compound; space group; system; method; remark; result
4H-SiC; -; zirconium substitutional on carbon (Zr_C), 4H structure, Zr displaced from the quasi-cubic C site on relaxation, defect charge +1, 1 unpaired spin, no electron-phonon scattering, orientational average; r2SCAN + T-matrix and Boltzmann transport; "this method missed its lab check on dopants that give free carriers; the defect's scattering is probably a little low; leaves out scattering by the defect's spin or reorientation"; "phonon thermal conductivity at 300 K and a defect density of 1 × 10¹⁷ cm⁻³ 425 W/mK; κ_L at 300 K with 1 × 10¹⁸ defects/cm³ 395 W/mK; k_L (300 K, defect conc. 1e19 cm⁻³) 283 W/mK; κ_L at 300 K with 1 × 10²⁰ defects/cm³ 134 W/mK"
zinc indium gallium oxide (ZnInGaO₄); R3m, #160; niobium substitutional on gallium (Nb_Ga), ordered structure, charge state +2, phonon-carrier scattering neglected, defect concentration 1×10²⁰ cm⁻³, directionally averaged; HSE06 (partly with r2SCAN force constants) + T-matrix and Boltzmann transport; "the same calculation in r2SCAN missed its lab check on dopants that give free carriers; the real, disordered material conducts heat much less well"; phonon thermal conductivity at 300 K with the defect's mass mismatch but unchanged force constants 25.2 W/mK
alpha-Al2O3; R-3c; Ce on Al's site, charge +1, no free-carrier scattering, 1e20 defects/cm³, averaged over directions; HSE06 (partly with r2SCAN force constants) + T-matrix and Boltzmann transport; "the same calculation in r2SCAN missed its lab check on dopants that give free carriers; the defect's scattering is probably a little low; may not be converged in the phonon mesh"; "κ_lat at 300 K with boundary scattering (L = 20 nm) 10.2 W/mK; κ_lat at 300 K with boundary scattering (L = 100 nm) 15.0 W/mK; κ_lat at 300 K with boundary scattering (L = 1000 nm) 20.4 W/mK"
C; Fd3̄m, #227; substitutional molybdenum impurity (Mo_C), charge state +1, 1 unpaired electron, free-carrier scattering neglected, defect concentration 1 × 10²⁰ cm⁻³; PBEsol (partly with r2SCAN force constants) + T-matrix and Boltzmann transport; "the same calculation in r2SCAN missed its lab check on dopants that give free carriers; leaves out scattering by the defect's spin or reorientation; rough, as its electronic state depends on the k-points; sensitive to a small gap between the defect's levels"; "κ_lat at 300 K with boundary scattering (L = 20 nm) 59.9 W/mK; κ_lat at 300 K with boundary scattering (L = 100 nm) 146 W/mK; κ_lat at 300 K with boundary scattering (L = 1000 nm) 238 W/mK"
wurtzite GaN; -; mercury substitutional on gallium (Hg_Ga), charge state -1, free-carrier scattering neglected, directionally averaged; PBEsol (partly with r2SCAN force constants) + T-matrix and Boltzmann transport; "the same calculation in r2SCAN missed its lab check on dopants that give free carriers; the defect's scattering is probably a little low; from a small supercell, whose images affect the defect strongly"; "phonon thermal conductivity at 300 K and a defect density of 1 × 10¹⁷ cm⁻³ 222 W/mK; κ_L at 300 K with 1 × 10¹⁸ defects/cm³ 210 W/mK; k_L (300 K, defect conc. 1e19 cm⁻³) 172 W/mK; κ_L at 300 K with 1 × 10²⁰ defects/cm³ 88.5 W/mK; κ_lat(300 K) at a defect concentration of 1×10²¹ cm⁻³ 27.2 W/mK"
zincblende Ge₀.₅Si₀.₅; -; tin substitutional on germanium (Sn_Ge), modeled as ordered, uncharged defects at 1E20/cm³; PBEsol (partly with r2SCAN force constants) + T-matrix and Boltzmann transport; "the same calculation in r2SCAN missed its lab check; the real, disordered material conducts heat much less well"; "κ_lat at 300 K with boundary scattering (L = 20 nm) 8.20 W/mK; κ_lat at 300 K with boundary scattering (L = 100 nm) 18.1 W/mK; κ_lat at 300 K with boundary scattering (L = 1000 nm) 35.5 W/mK"
B4 ZnO; -; magnesium substitutional on zinc (Mg_Zn), neutral defect, directionally averaged; PBEsol (partly with r2SCAN force constants) + T-matrix and Boltzmann transport; the same calculation in r2SCAN missed its lab check; "phonon thermal conductivity at 300 K and a defect density of 1 × 10¹⁷ cm⁻³ 46.4 W/mK; κ_L at 300 K with 1 × 10¹⁸ defects/cm³ 46.3 W/mK; k_L (300 K, defect conc. 1e19 cm⁻³) 45.9 W/mK; κ_L at 300 K with 1 × 10²⁰ defects/cm³ 42.1 W/mK; κ_lat(300 K) at a defect concentration of 1×10²¹ cm⁻³ 27.1 W/mK"